Task: estimate the r²SCAN result for CaSb (space group P63/mmc) (+4.5% biaxial strain in the (0001) plane, other dimensions held) (remark: doubtful: the k-mesh, or the interpolation on it, may be too coarse).
Answer: ΔE vs. the undeformed cell 36.79 meV per atom and average in-plane stress (tensile positive) 3.497 GPa